Simulation summary

amorphous multicomponent oxide with In, Ga and Zn cations in a mole ratio of 1:4:1, nearest metal to an H on metal at an O vacancy holding one H (charge -1; with two electrons trapped on metals)
functional: r²SCAN ΔSCF
remark: not checked against measurements; a learned potential made the glass; without the cell's charged background, about 0.2 eV higher per unit of positive charge; some sites may ionize in a larger cell; some sites include a lasting rearrangement of the glass; most sites are probably less stable than at charge +1
min. ΔBE(Zn 2p) (6 Zn sites, vs. mean Zn BE of the defect-free film): -0.61 eV
highest zinc 2p binding-energy shift among the 6 sites occupied by zinc, with that element's mean in the defect-free film taken as zero: 0.51 eV
mean core-level binding-energy shift ΔE_B of Zn 2p (3 sites bonded to 3 O and 1 H, zero at the Zn average of the defect-free film): 0.11 eV
mean core-level binding-energy shift ΔE_B of Zn 2p (3 sites bonded to 4 O and 1 H, zero at the Zn average of the defect-free film): -0.07 eV

Pd2Al3 (P-3m1), N at a vacancy of Pd near Pd on Al's site, replacing one 2d Al atom
functional: r2SCAN meta-GGA
remark: not checked against measurements
formation energy relative to that of interstitial N next to a vacancy of Al, vacancy on the 2d Al site, in a hole beside the vacant site: -0.69 eV

BCl3 adsorbed on α-quartz SiO2(10-10) with 7.6 vicinal silanols per nm², coverage 0.76 per nm², intact
functional: rev-vdW-DF2//r²SCAN+rVV10
remark: the same calculation in r2SCAN+rVV10 missed its lab check
adsorption energy E_ads (negative = exothermic): -0.55 eV

clean Ge(001)-(2×1), neutral N atom on Ge's site, 1.28 nm² cell
functional: RPBE//r²SCAN+rVV10
remark: r2SCAN+rVV10 missed its lab check
segregation energy from the ninth to the top atomic layer, negative if favourable: -1.60 eV
energy of the atom in the second layer relative to the ninth layer: -0.92 eV
segregation energy from the ninth to the third atomic layer (under a dimer row), negative if favourable: -1.12 eV
segregation energy to the 4th atomic layer from the 9th, between the dimer rows (negative = energetically favored): 0.04 eV
segregation energy from layer 9 to layer 4 (beneath a dimer row), negative if favorable: -0.78 eV
segregation energy to the 6th atomic layer from the 9th (negative = energetically favored): -0.11 eV

bare Nb(110), ordered monolayer of the thiol C10H5F17S (R-SH → RS* + ½ H2, R = 1H,1H,2H,2H-perfluorodecyl)
functional: BEEF-vdW on rev-vdW-DF2 geometries
remark: not checked against measurements; a small difference, which magnifies errors
differential reaction energy per molecule from 2.61 to 3.26 molecules/nm² (negative = favorable): -3.4 eV
differential reaction energy per molecule from 3.26 to 3.72 molecules/nm² (negative = favorable): -2.9 eV

gaseous SnH2(OH2), name: aquadihydridotin
functional: binary-encounter-Bethe (BEB) theory on G0W0 levels//ωB97X-D3(BJ)
remark: not checked against measurements
k_iz (Maxwellian, T_e = 2 eV): 7.8e-16 m³/s
k_iz (Maxwellian, T_e = 3 eV): 4.4e-15 m³/s
k_iz (Maxwellian, T_e = 5 eV): 2.1e-14 m³/s
k_iz (Maxwellian, T_e = 10 eV): 7.9e-14 m³/s

threefold-coordinated Si atom with one dangling bond and three Si neighbours, near the interface between SiO2 and Si(001) (model no. 3), 0.8 Å into the Si from interface 2, total charge 0, reaction: Si• + H2O → Si-OH + H
functional: LC-ωPBE
remark: one path at one site in one model; the bonds that change differ from those named; the released atom ends up bonded, not free; the products have a lower arrangement; not checked against measurements
ΔE_FS vs. DB⁰ + H2O(g): 0.33 eV

InGaZnO4 in the amorphous state, one Kr atom, at one cell's lowest site, centred 1.2 Å from the nearest atom of the undisturbed glass, closest contact Kr to O 2.70 Å, at rest
functional: r²SCAN+rVV10
remark: a learned potential made the glass; bonds of the glass change
Bader charge on Kr: 0.01 e
largest shift in position of a host atom: 1.85 angstrom
deformation energy of the glass: 0.98 eV
host distortion energy retained after the gas is removed: 0.38 eV

O vacancy near the interface of orthorhombic HfO2(100) on amorphous Al2O3, 2.8 Å into the orthorhombic HfO2 from interface 2, at a site bonded to 4 Hf
functional: r2SCAN meta-GGA
remark: one site in one model; a metastable level in HSE06; the same calculation in HSE06 missed its lab check
Fermi energy, from the orthorhombic HfO2 VBM, at which charge states +1 and 0 are equally stable: 2.96 eV

bare α-Al2O3(0001), reaction Al(OCH3)3* + 3 H* (on O) → Al vacancy holding 3 H + Al(OCH3)3(g) at a top Al atom (originally bonded to 3 O), 1.37 nm² cell
functional: r²SCAN+rVV10
remark: not checked against measurements
E_des of the etch product: 7.26 eV

o-HfO2 (Pca21), interstitial O (O_i), charge 0, at a 3-fold site of O, C1 symmetry, atom: the defect's O, with 1 O and 4 Hf as neighbours
functional: r2SCAN meta-GGA
Einstein frequency along the stiffest axis (all other atoms fixed): 763 1/cm
single-atom vibrational frequency along the axis of intermediate stiffness with all other atoms frozen: 509 1/cm
Einstein wavenumber along the softest principal axis (all other atoms fixed): 306 1/cm

extra tungsten atom in phosphosilicate glass with a 1:8 P-to-Si ratio, charge 0, mean over cells' lowest sites
functional: HSE06 on r²SCAN geometries
remark: not checked against measurements; the glass is a bond-switching model
solution energy relative to a free W atom: -4.38 eV

the aqueous cleavage of the Si-C bond of SiF3-C2H5 (a cluster model of a low-k film, as made or after a plasma) by HF, 3 further explicit waters, etchant at 1 mol/L, associative path
functional: PBE0-D3(BJ)/SMD//B3LYP-D4
remark: this method missed its lab check
ΔG_RC relative to isolated reactants (T = 25 °C): 31.0 kJ mol⁻¹
Gibbs energy of activation for TS1 measured from the separated reactants (Si-F formation and H transfer, 25 °C): 42.1 kJ mol⁻¹
ΔG(INT) vs. separated reactants (adduct, 25 °C): 29.3 kJ mol⁻¹
Gibbs energy of the second transition state relative to the separated reactants (Si-O forms, Si-C breaks and 2 H transfers, 25 °C): 134.1 kJ/mol
G_rel of the product complex (25 °C, reference: infinitely separated reactants): -64.1 kJ mol⁻¹

gaseous VCl3(SH), name: trichloro(sulfanyl)vanadium
functional: binary-encounter-Bethe (BEB) theory on G0W0 levels//ωB97X-D3(BJ)
remark: not checked against measurements
maximum total electron ionization cross section σ_max: 17.5 Å²
electron energy at which the ionization cross section peaks: 70 eV

Tb-doped polar orthorhombic HfO2 (Pca2₁) with Tb on 12.5% of cation sites and charge-compensating vacancies on 3.12% of O sites, stress-free, one quasi-random Hf28Tb4O62 cell, uniform polarization reversal with the polar and spacer layers swapping roles
functional: DFT (PBEsol)
remark: not checked against measurements
ferroelectric switching barrier: 47.3 meV per formula unit
energy difference between the reversed and initial states at fixed dopant positions: 42.7 meV per formula unit
switched charge density along c divided by two (P_s): 42.4 μC/cm²

gas-phase dissociation WF6(thf)⁻ (in loosely held pieces) → WF5(thf)⁻ + F, thf: tetrahydrofuran
functional: ωB97M-V//ωB97X-D3(BJ)
remark: not checked against measurements
ΔE_diss(0 K): 5.25 eV